Computed values

* SnSi₂Ge₃ in P3m1, #156: PET-OMat-S (machine-learned potential) (remark: without LO-TO splitting) highest zone-center phonon frequency 373 cm⁻¹